Task: estimate the DFT (LDA) result for the (100) surface of β-Hg in I4/mmm (13.3 Å film) (remark: doubtful: it includes the strain energy of another functional's geometry).
Answer: γ_surf 0.52 J/m2

Task: estimate the DFT-PBEsol result for a (110)-oriented surface of chalcopyrite ZnSiP2 (7.6 Å thick layer).
Answer: γ_surf 0.95 J/m2

Q: What does DFT-PBEsol give for a (110)-oriented surface of 3C-Ag (8.6 Å thick layer)?
A: The γ_surf is 1.21 J/m2.
As measured, Ag (Fm-3m) has a mean surface energy of 1.1 J/m².

Q: What does DFT-PBEsol give for the (001) surface of rock-salt TiN in Fm-3m (10.6 Å film) (remark: doubtful: it includes the strain energy of another functional's geometry)?
A: The γ_surf is 1.55 J/m2.

Q: What does revPBE give for a (001)-oriented surface of scheelite HfGeO4 (7.9 Å thick layer) (remark: doubtful: it includes the strain energy of another functional's geometry)?
A: The γ_surf is 0.80 J/m2.

Q: What does PET-OMAD-S (machine-learned potential) give for a (11-20)-oriented surface of Al2CS in R-3m, rhombohedral (4.8 Å thick layer)?
A: The γ_surf is 1.72 J/m2.

Q: What does DFT-PBEsol give for a (100)-oriented surface of cerium nickel germanide CeNi2Ge2 in I4/mmm, tetragonal (8.2 Å thick layer)?
A: The γ_surf is 1.59 J/m2.

Task: estimate the MACE-MPA-0 (machine-learned potential) result for a (110)-oriented surface of rock-salt ScS in Fm-3m, cubic (9.1 Å thick layer).
Answer: γ_surf 0.87 J/m2